Computed values

r2SCAN+rVV10 gives an MFM capacitor at V = 0 (film: Pca21 Hf0.5Zr0.5O2 (001), both electrodes: Mo (110)) (8 cation planes thick, ordered alloy, bcc Mo strained to fit the film, abrupt single-domain model, polarization counted from cubic fluorite, polarized from bottom to top, with one O vacancy in the outermost layer at the bottom interface, one per 79 Å², neutral cell, planes counted from the interface that the polarization points away from) (remark: not checked against measurements) a g(EF) for cation layer 7 of 0.0084 per eV per cation and a g(EF) for cation layer 8 of 0.16 per eV per cation.